Computed values

AlIn2NP2 (P3m1) | MACE-MPA-0 (machine-learned potential) | compression modulus: 82 GPa
Al4ZnMgS8 (F-43m) | MACE-MPA-0 (machine-learned potential) | compression modulus: 91 GPa
Se8S (P1) | MACE-MPA-0+D3(BJ) (machine-learned potential) (remark: doubtful: it relaxed to a cell whose proportions differ from the given one's by over 8%) | compression modulus: 20 GPa
Hf2GeSiO8 (I-4) | MACE-MPA-0 (machine-learned potential) | compression modulus: 223 GPa